- Mg₆SSe₄Te (space group #156): HSE03 calculated band gap 2.18 eV
- CdMg₂ZnO₄ (space group #38), +2.4% (001) biaxial strain: HSE06@PBE calculated band gap 3.00 eV
- MoSiC₂ (space group #186), +2% (0001) biaxial strain: PW91 calculated band gap 0.00 eV
- ordered CdSe₀.₅Te₀.₅ (space group #115), +2% (001) biaxial strain: r2SCAN calculated band gap 0.94 eV
- LaLuGa₂O₆ (space group #123): RPBE calculated band gap 3.23 eV
- Mo₂CoS₄ (space group #12), +2% (010) biaxial strain, out-of-plane dimension fixed: LDA calculated band gap 0.00 eV
- CdCl2, sheet: PBEsol calculated band gap 3.97 eV
- CrCl₃, sheet: PBEsol calculated band gap 1.77 eV